r²SCAN+SOC run on Zr4Ta4SiGe3 in Pm, #6 finished: formation energy = -0.73 eV/atom
r²SCAN+D3(BJ) run on Y3ScBi4O12 in Pm, #6 finished: formation energy = -2.47 eV/atom
rVV10 run on ordered NbSe0.75S1.25 in P3m1, #156 finished: formation energy = -1.01 eV/atom
MACE-MPA-0 (machine-learned potential) run on W3Ir in Pm-3n finished: formation energy = -0.06 eV/atom